RPBE//rev-vdW-DF2 gives the conversion of adsorbed C2H2 and adsorbed oxygen into adsorbed CHC and adsorbed OH on Ru(0001) a reaction barrier referenced to the separately adsorbed reactants of 1.84 eV.

RPBE//rev-vdW-DF2 gives the reaction Mo(CH2CHCH2)* + H* → Mo* + CH3CHCH2* on Mo(111) (remark: the saddle is only one stage's, and another may be higher; DFT didn't follow the whole path; the saddle is mainly another motion than the bond's breaking) a reaction barrier referenced to the separately adsorbed reactants of 1.17 eV.